Computed values

Q: What does AM05 give for Mg3Se2Te (Imm2)?
A: The lowest zone-center optical phonon frequency (negative if imaginary) is 58.37 1/cm.